DFT-r2SCAN run on V2NpK3S6 (C2/m, monoclinic) finished: potassium 3p occupation number per atom = 6.0, K 3p-band center vs. E_F (occupied states) = -14.49 eV, neptunium 6d occupation number per atom = 2.3, neptunium 5f occupation number per atom = 4.0, Np 5f-band center vs. E_F (occupied states) = -1.11 eV, vanadium 3d occupation number per atom = 3.6